First-principles data

Task: estimate the GGA-PBEsol result for Co3NiSi8 (space group #221).
Answer: lattice parameter along the a axis 5.336 Å, ρ 5.031 g/cm3, avg. NN distance r_NN 2.306 Å and average distance between Ni and its 8 nearest neighbours 2.329 Å

Task: estimate the HSE06@PBE result for a neutral tin-on-germanium antisite defect (Sn_Ge) (site 2 of 2) in SnGe2SiO8 (space group #47) (supercell size: 36 atoms).
Answer: calculated widest gap in the density of states around E_F 3.191 eV and calculated electronic gap between occupied and empty levels 3.191 eV